First-principles data

Crystal & Case & Theory & Remark & Quadrupole coupling C_Q of ¹⁷O [MHz] \\
\hline
low-density amorphous InGaZnO$_{4}$ (5.53 g/cm³) & O atom (bonded to 1 Ga and 2 Zn; to 1 Ga and 3 Zn without the defect; 3.59 Å from the defect) at interstitial H (charge -1; as H on metal; nearest metals Zn at 1.6 Å, Zn at 1.7 Å, In at 2.3 Å, Ga at 3.3 Å and Zn at 3.5 Å) & HSE06 on r2SCAN geometries & such values missed their lab check; a learned potential made the glass; usually not the lowest form at this charge & 3.91 \\